Simulation summary

With RPA@r2SCAN, we obtain for trigonal LiScSSe (P3m1, trigonal) (remark: doubtful: it includes the strain energy of another functional's geometry) a ΔHf of -1.92 eV atom⁻¹.
With DFT (r2SCAN), we obtain for tetragonal RhGa2 (I4/mcm, tetragonal) (remark: doubtful) a ΔHf of -0.50 eV atom⁻¹.
With DFT-PBEsol, we obtain for GaAlB2P4 (Amm2) a ΔHf of -0.23 eV atom⁻¹.
With DFT (r2SCAN), we obtain for Mg3CdZn2O6 (P3m1) a ΔHf of -2.14 eV atom⁻¹.